Computed values

Compound	Symmetry	Case	Functional	Remark	Result
N3 Nb1 Ti2	Immm	+2% biaxial strain in the (100) plane	PET-MAD-S 1.6 (machine-learned potential)	-	strain energy per atom 11.86 meV atom⁻¹; average in-plane stress (tensile positive) 9.186 GPa
Au2 Sn1 Te4 Zn1	I-42m	+2.25% shear strain between [110] and [001]	r2SCAN meta-GGA	doubtful: it includes the strain energy of another functional's geometry	strain energy per atom 1.200 meV atom⁻¹